Calculated properties

* RuAl (No. 221), under negative hydrostatic pressure: RPBE (remark: not checked against measurements; in r2SCAN an instability sets in before the peak) ideal hydrostatic tensile strength (first maximum of the true stress) 31.1 GPa, average engineering linear strain at the stress maximum 14 %
* TiN (No. 225), under negative hydrostatic pressure: RPBE (remark: not checked against measurements; in r2SCAN an instability sets in before the peak) ideal hydrostatic tensile strength (first maximum of the true stress) 44.1 GPa, average engineering linear strain at the stress maximum 16 %